Calculated properties

We ran r²SCAN on Ru-99 Moessbauer spectrometry of 6H-perovskite Ba3CeRu2O9 and found that its chemical isomer shift of Ru relative to ruthenium metal is -0.20 mm/s.
When Ru-99 Moessbauer spectrometry of Ni1 Ru1 Sc1 Si2 (space group I-4m2, no. 119) is calculated with r²SCAN, the chemical isomer shift of Ru relative to ruthenium metal is -0.21 mm/s, the Mössbauer quadrupole coupling of ruthenium is -0.09 mm/s, the zz component of the Ru electric-field-gradient tensor in its principal axis system is -1.16 ×10²¹ V/m² and the quadrupole asymmetry parameter for ruthenium is 0.00.
When the 99Ru Mössbauer spectrum of LaRuSn3 (space group I4mm) is calculated with r²SCAN, the chemical isomer shift of Ru relative to ruthenium metal is -0.50 mm/s, the Mössbauer quadrupole coupling of ruthenium is -0.09 mm/s, the zz component of the Ru electric-field-gradient tensor in its principal axis system is -1.14 ×10²¹ V/m² and the quadrupole asymmetry parameter for ruthenium is 0.00.
When Ru-99 Moessbauer spectrometry of Ce1 Ru1 Si3 (space group I4mm, no. 107) is calculated with r²SCAN, the chemical isomer shift of Ru relative to ruthenium metal is -0.13 mm/s, the Mössbauer quadrupole coupling of ruthenium is -0.30 mm/s, the zz component of the Ru electric-field-gradient tensor in its principal axis system is -3.93 ×10²¹ V/m² and the quadrupole asymmetry parameter for ruthenium is 0.08.
When Ru-99 Moessbauer spectrometry of In1 La5 Ru1 (space group P4/mmm, no. 123) is calculated with r²SCAN, the chemical isomer shift of Ru relative to ruthenium metal is 0.17 mm/s, the Mössbauer quadrupole coupling of ruthenium is -0.19 mm/s, the zz component of the Ru electric-field-gradient tensor in its principal axis system is -2.51 ×10²¹ V/m² and the quadrupole asymmetry parameter for ruthenium is 0.00.
When Ru-99 Moessbauer spectrometry of Cu1 Ru2 Sc3 (space group Cmmm, no. 65) is calculated with r²SCAN, the chemical isomer shift of Ru relative to ruthenium metal is -0.08 mm/s, the Mössbauer quadrupole coupling of ruthenium is -0.35 mm/s, the zz component of the Ru electric-field-gradient tensor in its principal axis system is -4.46 ×10²¹ V/m² and the quadrupole asymmetry parameter for ruthenium is 0.52.
We ran r²SCAN on Ru-99 Moessbauer spectrometry of Ru1 Si2 Y2 (space group C2/m, no. 12) and found that its chemical isomer shift of Ru relative to ruthenium metal is -0.28 mm/s, its Mössbauer quadrupole coupling of ruthenium is -0.33 mm/s, its zz component of the Ru electric-field-gradient tensor in its principal axis system is -4.26 ×10²¹ V/m² and its quadrupole asymmetry parameter for ruthenium is 0.93.
We ran r²SCAN on the 99Ru Mössbauer spectrum of Mg2FeRuAs2 (space group C2/m) and found that its chemical isomer shift of Ru relative to ruthenium metal is -0.63 mm/s, its Mössbauer quadrupole coupling of ruthenium is -0.26 mm/s, its zz component of the Ru electric-field-gradient tensor in its principal axis system is -3.37 ×10²¹ V/m² and its quadrupole asymmetry parameter for ruthenium is 0.69.